Computed values

Q: What does PBEsol at r2SCAN's lattice give for In on Si's site next to interstitial C in diamond cubic Si (space group Fd-3m) (charge -1, Cs symmetry)?
A: The mean distance from C to 3 Si neighbours (for the defect's C, 64-site cell, one k-point) is 1.781 Å.